Calculated properties

Crystal  Space group  Case  Theory  Result  experiment
AlIn₂Ga₃N₆  Cm  -  PBE0@PBE  theoretical VBM–CBM gap 2.70 eV  -
CaCu₂O₂  I4₁/amd  -  PBE+U  harmonic mean of the directional hole effective masses 0.655 mₑ  -
Co3Fe  Pm-3m  (111) surface, 6.0 Å film  DFT (PBEsol)  work function 5.19 eV  -
(112̄0) MgCdZn₂O₄ surface  P3m1  film thickness 6.5 Å  DFT-LDA  mean distance to the closest neighbouring atom 1.918 Å; distance between the top and bottom atomic planes of the slab 5.535 Å; minimum nearest-neighbour distance 1.834 Å  -
(100) SnSi₃ surface  Pmn2₁  H-terminated 6.0 Å slab  HSE06@PBE  theoretical minimum vertical band gap 2.036 eV  -
Bi₂ScAlO₆  I4/m  -  DFT (PBEsol)  mass per unit volume 8.296 g/cm^3; mean distance to the closest neighbouring atom 2.020 Å; lattice constant a 5.467 Å; c-axis lattice parameter 7.847 Å; average bond length from Bi to its 8 closest atoms 2.587 Å  -
CoCu  P-6m2  (11-20) surface, 4.9 Å film  DFT (PBEsol)  mean distance to the closest neighbouring atom 2.349 Å; distance between the top and bottom atomic planes of the slab 3.654 Å; minimum nearest-neighbour distance 2.300 Å  -
As₂Te₃  C2/m  atomically thin sheet, 1 ML  PBE+D3  theoretical minimum vertical band gap 0.865 eV  bulk As2Te3 (monoclinic, C2/m): band gap 1.0 eV (0 K)
delta-AuSn  P63/mmc  (10-10) surface, 15.0 Å film  PBEsol+D3(BJ)  work function 4.27 eV  -
InS  -  substitutional Ge impurity at the In site in a sheet, doped with 5.56% germanium  HSE06 hybrid DFT  E_vac − E_CBM 4.35 eV  -
NiAs-type CrTe  P63/mmc  (11-20) surface, 8.3 Å film  PET-OMat-S (machine-learned potential)  surface energy 0.41 J m-2  -
cubic perovskite RbCdF₃  -  -  r2SCAN meta-GGA  theoretical maximum gap around the Fermi energy 3.901 eV; theoretical occupied-unoccupied gap 3.901 eV  -
CrSi2-type TaGe₂  -  -  DFT (PBE)  ΔE_f -0.22 eV/atom  -
(010) Pd₇Se₂ surface  P2₁/c  film thickness 10.7 Å  DFT (PBEsol)  average DOS within approximately ±0.2 eV of the Fermi level 0.605 states/eV per atom  -
In₃Ga₂Al₃N₈  Cm  -  vdW-DF  ΔE_f -0.71 eV/atom  -
Co₂AgCu₂  C2/m  -  DFT (PBEsol)  average DOS within approximately ±0.2 eV of the Fermi level 0.935 states/eV per atom; near-E_F spin polarization -66.33 %; largest local magnetic moment (spin contribution) 1.644 μ_B  -